First-principles data

Formula	System	Method	Remark	E_bind (free H and F atom reference, >0 = bound), q = +2 in both initial and final states [eV]	Binding energy (positive if bound) relative to free H and F atoms, Fermi level at the VBM of amorphous HfO2 [eV]	Energy gained on binding an isolated hydrogen atom and an isolated fluorine atom, Fermi level at mid-gap of amorphous HfO2 [eV]
O vacancy with added H and F near the a-HfO2/a-SiO2 interface	0.3 Å into the amorphous HfO2 from interface 1	HSE06 hybrid DFT	one site in one model; a lower structure may be missing; not checked against measurements	7.61	7.61	7.61